When the CaZrP (100) surface (space group P4/nmm) (film thickness 10.2 Å) is calculated with mBEEF, the electronic DOS in a window of about ±0.2 eV centered on the Fermi energy is 0.556 states/eV per atom. We ran GGA-PBEsol on the point defect In(Ge) (site 2 of 8) in Co3Ni5Ge8 (space group Pm) (1/16 substitution) and found that its electronic DOS in a window of about ±0.4 eV centered on the Fermi energy is 0.414 states/eV per atom. We ran N12 on the point defect Li(i) (q = 0) in Ga6N3P2As (space group Pm) (24-atom supercell, elemental reference states) (remark: doubtful: it includes the strain energy of another functional's geometry) and found that its formation enthalpy is 0.54 eV. When BaMg2AgSi (space group I4mm) is calculated with r2SCAN+SOC, the electronic DOS in a window of about ±0.2 eV centered on the Fermi energy is 0.418 states/eV per atom.